Task: estimate the r2SCAN+rVV10 result for the reaction AlMe3 → AlMe2* + Me* (dissociative adsorption) on bare rutile TiO2(110) (1.15 nm² cell) (remark: not checked against measurements; sensitive to the slab's thickness).
Answer: adsorption energy of the reactant before it reacts (negative values mean binding) -1.57 eV and reaction energy at the most stable site found, from separated reactants to product -2.26 eV

Task: estimate the r2SCAN on r2SCAN+rVV10 geometries result for one HCl molecule in amorphous-phase TiSi2O6 (remark: not checked against measurements; a learned potential made the glass; for the intact gas, which may also react with the glass; in some cells counted from a lower form of the glass).
Answer: incorporation energy at the lowest-energy site (relative to the isolated gas species, negative if bound, median of 5 supercells) -0.20 eV

Q: What does PBE0-D3(BJ)/SMD//B3LYP-D4 give for the aqueous Si-Si bond oxidation reaction Si(SiH3)(OH)2-SiH3 + H2O2 (cluster model of silicon) (one-step oxidation at an etchant concentration of 1 mol/L, without further explicit waters) (remark: this method missed its lab check)?
A: The ΔG of the reactant complex vs. separated reactants (25 °C) is 19.5 kJ mol⁻¹, the Gibbs energy of the transition state relative to the separated reactants (2 Si-O bonds form, Si-Si breaks, O-O breaks and H transfer, 25 °C) is 113.9 kJ mol⁻¹ and the Gibbs free energy of the product complex relative to the separated reactants at 25 °C is -515.9 kJ mol⁻¹.

Task: estimate the PBEsol ΔSCF on r2SCAN+rVV10 geometries result for an N atom (in C4H13N2Si; bonded to 2 C and Si, and to Al of the surface) of the adsorbed product of the step O-H* + SiH(NMe2)3 → O-SiH(NMe2)2* + HNMe2 on chlorinated α-Al2O3(0001), with 5.1 terminal Cl and 5.1 bridging OH per nm² (θ = 0.73 nm⁻²) (remark: its lab check passed, but had no case like this; the product may have lower forms).
Answer: E_B(N 1s) (adsorbate-free surface E_vac = 0, calibrated to one experimental line) 406.70 eV

Task: estimate the LDA + Kubo-Greenwood on PBEsol geometries result for random substitution of aluminum by tantalum in cubic Al (No. 225) (5.8 defects per 100 lattice sites, static lattice, directionally averaged).
Answer: residual electrical resistivity 39.0 micro-ohm cm and ratio of residual resistivity ρ_0 to defect content 6.8 μΩ cm per % of sites

Task: estimate the HSE06 result for Nb on Hf's site next to Si on Hf's site in monoclinic HfO2 (P21/c) (charge -1, spin 1, about C1 symmetry, nucleus: O with 3 Hf at 2.11 to 2.24 Å and 1 Nb at 2.22 Å, 2.22 Å from the atom with the most spin).
Answer: ¹⁷O A_iso 0.61 MHz, ¹⁷O dipolar hyperfine coupling T (A∥ = a_iso + 2T) 1.71 MHz, oxygen-17 quadrupole coupling constant (QCC) -0.85 MHz, asymmetry parameter of the electric-field-gradient (EFG) tensor 0.41, N↑ − N↓ in the atom's Voronoi cell 0.066 electrons and spin-up minus spin-down p occupation in the atom's PAW sphere 0.014 electrons

Q: What does ωB97M-V//ωB97X-D3(BJ) give for the reactant-side complex (gas-phase silylation, CoCl2 + SiHCl3 → Co(SiCl3)Cl + HCl) (spin quartet) (remark: not checked against measurements)?
A: The ΔH(298 K) relative to separated reactants is -27.8 kJ mol⁻¹.

Task: estimate the r2SCAN ΔSCF result for O on As's site next to Sn on Ga's site in zinc-blende GaAs (F-43m) (charge 0, atom: Sn with 3 As at 2.67 Å and 1 O at 2.99 Å, part of the defect) (remark: such values missed their lab check, which had only other elements; one k-point can split like atoms by about 0.3 eV).
Answer: Sn 3d core-level binding energy shift relative to substitutional Sn on the Ga site in charge state +1 -1.18 eV, Sn 3d BE shift due to initial-state effects, relative to the Sn-on-Ga defect at q = +1 -1.19 eV and final-state screening term in ΔE_B(Sn 3d) relative to Sn_Ga(q = +1) 0.01 eV

Task: estimate the DD-r2SCAN result for the C–vacancy complex (CO–VO) in monoclinic Ga2O3 (first O site 3-coordinate by Ga, mean 1.91 Å, second O site 4-coordinate by Ga, mean 2.01 Å, spin-only moments 0 μB (charge 0) and 1 μB (charge -1)) (remark: one charge is never the lowest (negative U); one vibration describes it poorly; the host also self-traps holes; such values missed their lab check).
Answer: spectral width of the emission at T = 0 K (h⁺ capture, initial q = -1) 0.46 eV

Q: What does ωB97X-D3(BJ) give for the transition state of the gas-phase protolysis Al(CH3)3 + (CH3)2NNH2 → Al(CH3N(CH3)NH)(CH3)2 + CH4 (singlet path)?
A: The abs(ν_imag) is 1477 1/cm, the aluminum–hydrogen interatomic distance for the additional bond joining the reactants is 1.79 Å, the Al-H MBO (additional reactant–reactant bond) is 0.17 and the overall charge on the first reactant's atoms by Hirshfeld (stockholder) partitioning is -0.04 e.

Q: What does r²SCAN give for the 4H polytype of SiC (P6₃mc) with manganese substituted for 2.78% of its silicon atoms (1.3×10²¹ dopants per cm³) (dopants: neutral and periodic, site: quasi-cubic, neighbors: 4 C, lattice: undoped r2SCAN, site symmetry: 3m, SOC: off) (remark: not checked against measurements; another form is close in energy, and other methods may prefer it)?
A: The shift due to doping of the lowest-lying minority-spin state of the split conduction band minimum (CBM) is -0.311 eV, the spectral weight of the lowest level of the split conduction band edge (minority spin) is 33 %, the energy of the second-lowest minority-spin CBM-derived level relative to the undoped CBM is -0.006 eV, the 2nd-lowest E_c sublevel spectral weight (minority spin) is 27 %, the minority-spin doping-induced shift of the third-lowest split conduction band edge level is 0.081 eV and the spectral weight of the third-lowest component of the split conduction band edge, spin minority is 12 %.

Task: estimate the r2SCAN+rVV10 result for the reaction N-WF3(NH2)2* + NH3 → N-WF2(NH2)3* + HF (co-reactant's ligand exchange; following N-H* + WF6 → N-WF5* + HF and then N-WF5* + NH3 → N-WF4(NH2)* + HF and then N-WF4(NH2)* + NH3 → N-WF3(NH2)2* + HF; the grafted W is bonded to one N of the surface; one surface proton has also moved) on (0001)-oriented beta-Si3N4 with surface concentrations of 6.0 NH2/nm2 and 6.0 NH/nm2 (simulation box cross-sectional area: 1.50 nm2) (remark: not checked against measurements; includes a rearrangement of the surface; other bonds change too).
Answer: ΔE_ads of the pre-reaction complex (negative when bound) -0.60 eV

Q: What does r²SCAN give for Sb_i in amorphous Si3N4 (ensemble mean over amorphous models, lowest-energy site in each) (remark: not checked against measurements; a learned potential made the glass; charge or spin leaves the guest in some cells; the guest binds to a flaw of the glass in some cells)?
A: The (1+/0) charge transition level above the VBM is 1.62 eV.

Q: What does RPBE give for the Mo(110)/BCC Ta(110) coincidence interface doped with Ge (one solute per 0.63 nm² of interface, lattice-matched at 9:8 surface cells with a 19.5° twist, mismatch strain of 1.1% and 1.1% taken up by Ta) (remark: the same calculation in r2SCAN missed its lab check; an idealized interface, with no sites tried inside the Ta; an atom of the conductor has entered the other material)?
A: The ΔW_sep per solute atom (Rice-Wang), solute on the Ta fracture surface, negative for embrittlement is -1.16 eV.

Q: What does HSE06 on r2SCAN geometries give for a Zn atom (bonded to 4 O at 1.97 to 2.20 Å) in amorphous Ga-Zn oxide (Ga:Zn = 1:1) (defect-free, quenched sample 7) (remark: such values missed their lab check; a learned potential made the glass)?
A: The ⁶⁷Zn C_Q is 36.3 MHz.

Task: estimate the rev-vdW-DF2 with HSE06 band edges result for an interstitial Mn atom (Mn_i) in tetragonal ordered Mg0.5Zn0.5Se (No. 115) (ordered compound, μ_i set to the pure elements) (remark: a lower state may be missing; not checked against measurements).
Answer: formation energy (E_F = E_g/2) 1.48 eV and defect charge state q (E_F at midgap) 2 e

Task: estimate the HSE06-D3(BJ)//r2SCAN+rVV10 with a ωB97M-V cluster correction result for the etch step (*Ge)(*GeH)Ge(OH)2 + H2O(g) → (*GeH)Ge(OH)3 + *GeH (H2O breaking the Ge-Ge back bond; once the site has reacted with 1 H2O) on Ge(110) with a monolayer of H (one on each outermost Ge atom) (simulation box with 1.36 nm² in-plane area) (remark: r2SCAN+rVV10 missed its lab check on barriers).
Answer: energy barrier from the adsorbed reactants to the transition state 1.25 eV, transition-state energy minus the sum of the isolated reactant energies 0.81 eV and backward activation energy E_a,b 1.26 eV

Q: What does HSE06 give for Ni on Y's site in YAG (Y3Al5O12) (Ia-3d) (remark: this method missed its lab check on levels)?
A: The emission bandwidth at 300 K for electron capture by a center of charge 0 is 0.68 eV.

Task: estimate the HSE06 result for indium-doped wurtzite Zn0.67Mg0.33O (4.17% of the cation sites) with 2.08% compensating cation vacancies (fully relaxed, single Zn29Mg16In2O48 SQS, single domain) (remark: not checked against measurements).
Answer: stiffness tensor element c11 198 GPa, stiffness tensor element c12 110 GPa, stiffness tensor element c13 88 GPa, stiffness tensor element c33 117 GPa and stiffness tensor element c44 46 GPa

Task: estimate the binary-encounter-Bethe (BEB) theory on G0W0 levels//ωB97X-D3(BJ) result for gaseous WCl5(NMe3) (name: pentachloro(trimethylamine)tungsten) (remark: not checked against measurements).
Answer: total electron-impact ionization cross section Q_ion(70 eV) 34.2 Å², total electron-impact ionization cross section Q_ion(100 eV) 32.9 Å², total electron-impact ionization cross section Q_ion(200 eV) 25.5 Å², total electron-impact ionization cross section Q_ion(500 eV) 14.7 Å² and total electron-impact ionization cross section Q_ion(1000 eV) 8.84 Å²

Task: estimate the r2SCAN+rVV10 result for Sc/Mo co-substituted Pca2₁ ZrO2 (Sc on 12.5% of cation sites, Mo on 6.25% of cation sites) (σ = 0, Zr26Sc4Mo2O64 SQS (one configuration), monodomain, direction 1 = longest axis, direction 3 = +P defined from the fluorite structure) (remark: not checked against measurements).
Answer: d33,f with in-plane substrate clamping, along c -5.64 pm/V

Q: What does HSE06 ΔSCF on r2SCAN+rVV10 geometries give for a C atom (bonded to 3 H and N; C-N 1.45 Å; one of 4 alike) of intact adsorbed HfCp(NMe2)3 on hydroxylated (0001) surface of wurtzite ZnO with 5.6 bridging OH groups per nm² (θ = 0.92 nm⁻²) (remark: its lab check passed, but had no case like this; the slab has an unscreened polarization field; partly dissociated, with a bond stretched by over 18%; the slab's own field lowers the top's lines by roughly 0.2 eV against the substrate's; a bond of the surface opens)?
A: The E_B(C 1s) (adsorbate-free surface E_vac = 0, calibrated to one experimental line) is 287.80 eV.

Task: estimate the B3LYP-D4/C-PCM result for the second intermediate in the aqueous cleavage of the Si-Ge bond of Si(GeH3)(OH)2-GeH3 (a cluster model of SiGe) by F⁻ (1 further explicit water, etchant at 1 mol/L, associative path; at this point: with the bond broken and a new group on the center).
Answer: distance between the central Si and the leaving Ge 4.084 Å, new Si–F bond length 1.624 Å and angle subtended at the central atom by the added group and the leaving group 154 °

Q: What does r2SCAN+rVV10 give for one CO2 molecule in amorphous-phase GeS2 (at the bottleneck in one periodic cell, closest contact 2.82 Å between O of the gas and S of the glass, opening centred 2.53 Å from the nearest atom of the undisturbed structure) (remark: not checked against measurements; a learned potential made the glass)?
A: The gas permeation barrier, taken as the maximum insertion energy along the easiest path through the glass with respect to the free gas is 0.27 eV, the migration energy E_m (deepest site to the peak of the lowest-barrier path across the glass) is 0.72 eV and the zero-point energy correction to the permeation barrier is 0.03 eV.

Q: What does r2SCAN+rVV10//rev-vdW-DF2 give for Sc(Me-amd)Cp2 adsorbed on Al/Sc-terminated Al3Sc(111) precovered with 2.5 CH3CH(CH2)CH3 per nm² (2.03 nm² cell, Me-amd: N,N'-dimethylacetamidinate) (remark: the same calculation in rev-vdW-DF2 missed its lab check on clean surfaces)?
A: The E_ads (negative if bound) is -1.37 eV and the shift in adsorption energy vs. the clean surface (positive if weaker) is -0.08 eV.

Task: estimate the r²SCAN result for an O atom (bonded to 2 In and 2 Zn; 2.91 Å from the defect) at interstitial H (charge -1; as H on metal; nearest metals Zn at 1.7 Å, Zn at 1.7 Å, Zn at 2.1 Å, In at 3.4 Å and Zn at 3.5 Å) in amorphous indium-zinc oxide (1:1 In:Zn) (remark: not checked against measurements; a learned potential made the glass; usually not the lowest form at this charge; includes a lasting rearrangement of the glass; without the cell's charged background, about 0.2 eV higher per unit of positive charge; with the core hole its sign may differ).
Answer: initial-state ΔBE(O 1s) vs. the O mean in the defect-free film 0.52 eV and initial-state chemical shift of the O 1s XPS binding energy from the same atom's defect-free value 0.05 eV

Q: What does r²SCAN give for an O atom (bonded to 2 Ga and 1 Zn; 3.11 Å from the defect) at interstitial H (charge -1; as H on metal; nearest metals Zn at 1.6 Å, Ga at 1.7 Å, Ga at 3.5 Å, In at 3.5 Å and In at 3.6 Å) in amorphous phase of In-Ga-Zn-O with 1:1:2 cation stoichiometry (remark: not checked against measurements; a learned potential made the glass; usually not the lowest form at this charge; without the cell's charged background, about 0.2 eV higher per unit of positive charge; with the core hole its sign may differ)?
A: The initial-state ΔBE(O 1s) vs. the O mean in the defect-free film is 0.28 eV and the initial-state chemical shift of the O 1s XPS binding energy from the same atom's defect-free value is -0.15 eV.

Task: estimate the HSE06 ΔSCF on r2SCAN geometries result for the nearest metal to an H on metal at an O vacancy holding one H (charge -1; with two electrons trapped on metals) in amorphous phase of In-Ga-Zn-O with 1:3:6 cation stoichiometry (remark: not checked against measurements; a learned potential made the glass; some sites may ionize in a larger cell; some sites include a lasting rearrangement of the glass; most sites are probably less stable than at charge +1).
Answer: site-to-site variation (1σ) in the Zn 2p core-level shift across the 16 sites where the atom in question is Zn 0.25 eV

Task: estimate the RPBE at r2SCAN's lattice result for the C–La complex (CO–LaZr) in ordered Hf0.5Zr0.5O2 (No. 7) (polar o-phase, alternating Hf/Zr (001) layers, q = 0, 3-coordinate O site, defect point group C1).
Answer: length of the defect's C-O bond 1.448 Å

Task: estimate the HSE06 result for Ge on Si's site next to N on Si's site in diamond cubic Si (Fd-3m) (net spin 1 μB at charge 0 and 0 μB at charge -1) (remark: such barriers missed their lab check, and real ones can be far lower).
Answer: classical barrier to electron trapping by the defect in charge state 0, from configuration-coordinate curves 0.00 eV, Marcus activation energy for electron capture by the defect in charge state 0 0.00 eV and Marcus barrier for hole capture in charge state -1 0.33 eV

Task: estimate the r²SCAN result for a freestanding 0.66-nm-thick (112)-oriented thin film of tetragonal NbP (No. 109) (asymmetric slab of 6 atomic layers, ordered H adlayer (3.4 atoms/nm²) on the Nb-terminated top surface).
Answer: perpendicular offset Δz of H above the highest-lying atom of the film 1.01 Å and closest contact distance from adsorbed hydrogen to any niobium atom 1.94 Å

Task: estimate the HSE06 result for interstitial hydrogen near the SiO2/Ge(001) heterointerface (distance to interface 2 = 1.0 Å, in a-SiO2, CN(O) = 1 at q = +1, CN(O) = 1 at q = -1) (remark: one site in one model; the H stays a proton, with its electrons on the stack's own atoms; this method missed its lab check).
Answer: (+1/0) charge transition level above the Ge VBM 0.43 eV, thermodynamic transition level (+1/0), energy below the conduction band minimum of Ge 0.23 eV, +1/0 trap level above the valence band edge of amorphous SiO2 4.17 eV and E_CBM(a-SiO2) − ε(+1/0) 3.30 eV